When *SiH3 → *SiH2 + *H on NbSi2(10-12) (Si-terminated) is calculated with RPBE//rev-vdW-DF2 (remark: not checked against measurements), the ΔrE for separately adsorbed species is -0.38 eV.
We ran RPBE on rescaled r²SCAN geometries on an interstitial chlorine atom (Cl_{i}) in Ru2Al3 (space group I4/mmm) (in equilibrium with Cl2 at 1 bar, compound phases excluded) (remark: not checked against measurements) and found that its common logarithm of the equilibrium Cl-to-host atom ratio in solid solution at 100 °C is -65.7, its common logarithm of the equilibrium Cl-to-host atom ratio in solid solution at 400 °C is -38.8 and its common logarithm of the equilibrium Cl-to-host atom ratio in solid solution at 800 °C is -26.3.
We ran HSE06 on Mg on Si's site next to interstitial H in alpha-quartz SiO2 (space group P3221) (net spin 1 μB at charge +2 and 0 μB at charge +1) (remark: it has rearranged away from the named sites; the same atoms are lower as another defect; such values missed their lab check) and found that its ħω_eff, charge state q = +2, along the +2/+1 configuration coordinate is 35 meV, its E_rel (q = +1, from the q = +2 geometry) is 1.63 eV, its S (q = +1, from the q = +2 geometry) is 33, its ħω_eff, charge state q = +1, along the +2/+1 configuration coordinate is 43 meV and its FWHM at 0 K of the luminescence from electron capture by a centre of charge +2 is 0.72 eV.
We ran optB88-vdW//r²SCAN+rVV10 on hexanethiol adsorbed on clean (110) surface of tungsten (1.13 nm² periodic slab model) (remark: not checked against measurements) and found that its adsorption energy of the intact molecule, negative when bound is -2.01 eV.
We ran r2SCAN on Mn_Ga at the (11-20) prismatic stacking fault in GaN (space group P63mc) (displacement vector 1/2[1-101], charge state -1) (remark: not checked against measurements) and found that its E_seg at the site nearest the fault plane, negative for binding is -0.228 eV.
We ran rev-vdW-DF2 on SiH3Br adsorbed on Si-terminated TaSi2(10-12) and found that its ΔE_ZPE,ads is 0.02 eV, its q_Bader(ads) is -0.01 e, its ΔWF on adsorption, 1.53 nm² per adsorbate is -0.15 eV and its ω_max of the adsorbate (harmonic) is 2193 cm⁻¹.
When pyridine adsorbed on TiN(111), with a full layer of O in the places of the next N (adsorbed as the whole molecule, 1.08 per square nanometre) is calculated with vdW-DF2 (remark: not checked against measurements; an idealized termination; a bond of the surface opens), the binding energy to the surface (negative if bound) is -1.38 eV.
We ran harmonic transition-state theory on optB88-vdW//rev-vdW-DF2 on the reaction Mo(CH3)I3* + H* → MoI3* + CH4* on Mo(110) (remark: the same calculation in rev-vdW-DF2 missed its lab check on barriers; the path may rise further; only an estimate, as no saddle converged) and found that its log10 of the forward rate constant in site⁻¹ s⁻¹ at 200 °C and unit coverages is 3.0, its log10 of the forward rate constant in site⁻¹ s⁻¹ at 300 °C and unit coverages is 4.9 and its log10 of the forward rate constant in site⁻¹ s⁻¹ at 400 °C and unit coverages is 6.2.
When Al(CH3)3* → Al(CH3)2* + CH3* on Ru-precovered, Al-terminated RuAl(100) (22.3 Ru/nm²) (periodic surface cell of 1.07 square nanometres) is calculated with harmonic transition-state theory on optB88-vdW//rev-vdW-DF2 (remark: the same calculation in rev-vdW-DF2 missed its lab check on clean surfaces' barriers; the program warned about an electronic state; an adsorbed state may be short-lived; it may split as it lands; the layer is metastable; no saddle was found on the path; may be too fast, as any rise to the separated fragments isn't counted), the log10 k_fwd (s⁻¹) at 200 °C is 12.8, the log10 k_fwd (s⁻¹) at 300 °C is 13.1 and the log10 k_fwd (s⁻¹) at 400 °C is 13.1.
We ran CCSD(T)//PBE0-D3(BJ) on the gas-phase reaction Y(NMe2)3 → Y(NMe2)2 + NMe2 (remark: not checked against measurements) and found that its bond dissociation enthalpy at 298 K is 347.4 kJ mol⁻¹.
When the gas-phase dissociative ionization e⁻ + InMe3(OH2) → InMe2(OH2)⁺ + CH3 + 2 e⁻ is calculated with PBE0-D3(BJ)//ωB97X-D3(BJ) (remark: not checked against measurements), the Eth (thermochemical, 0 K) is 7.83 eV.
We ran r²SCAN on HSE06 geometries on chlorine at a substitutional site (ClSi) in Si (charge +2, spin 1/2, about C2v symmetry, nucleus: Si with 3 Si at 2.33 to 2.35 Å and 1 Cl at 2.47 Å, 4.42 Å from the atom with the most spin, mean of 2 alike) and found that its Voronoi spin population of the atom is 0.078 electrons.
When the O in-diffusion saddle point for the Si termination of IrSi(011) (axes b < a < c, 1.3 O atoms/nm², between its most stable site on the surface and that up to 2.15 Å deep) is calculated with rev-vdW-DF2, the largest shift in a host atom's position is 0.92 angstrom and the energy cost of distorting the host lattice is 2.36 eV.
We ran optB88-vdW//r²SCAN+rVV10 on a full inhibitor layer of 2,2,6,6-tetramethyl-3,5-heptanedione (enol) (bound by Hthd + OH* → C11H19O2* + H2O) on a-Al2O3 (7.2 OH/nm²) (supercell area 1.11 nm², surface density 1.8 molecules per nm²) (remark: r2SCAN+rVV10 missed its lab check on layers' densities and losses; one patch of a glass that a learned potential made; the slab has a lower form) and found that its mean reaction energy, ΔE_rxn, per molecule is -1.12 eV and its re-adsorption reaction energy of the least strongly bound molecule is -1.16 eV.
We ran r2SCAN on the hydrogen-vacancy pair (H_{i}–V_{As}) in GaAs (q = 0) (remark: such values missed their lab check; one k-point can split like atoms by about 0.3 eV) and found that its As 3d binding-energy shift from the defect-free crystal in the initial-state approximation (average of 2 atoms 3.7 Å from the defect center, 3rd highest shift of 3 distinct groups at that distance) is -0.12 eV, its arsenic 3d initial-state chemical shift in binding energy, referenced to the perfect lattice, for the atom with the 2nd highest value among 3 distinct kinds lying 3.7 Å from the centre of the defect is -0.06 eV, its initial-state ΔEB(As 3d) w.r.t. perfect crystal (mean of 2 atoms at r = 3.7 Å from defect center, highest-valued of 3 site types at this r) is 0.04 eV, its As 3d binding-energy shift from the defect-free crystal in the initial-state approximation (average of 2 atoms 3.9 Å from the defect center) is 0.21 eV, its As 3d binding-energy shift from the defect-free crystal in the initial-state approximation (average of 2 atoms 4.1 Å from the defect center) is -0.09 eV and its initial-state As 3d BE shift vs. pristine bulk (one atom, 4.4 Å from defect center) is 0.22 eV.
When the gas-phase reaction CaH2 → CaH + H is calculated with ωB97M-V//PBE0-D3(BJ) (remark: not checked against measurements), the bond dissociation enthalpy at 298 K is 264.6 kJ mol⁻¹, the G(products) − G(reactants) at 298 K and 1 bar is 236 kJ mol⁻¹, the G(products) − G(reactants) at 500 K and 1 bar is 217 kJ mol⁻¹ and the G(products) − G(reactants) at 700 K and 1 bar is 197 kJ mol⁻¹.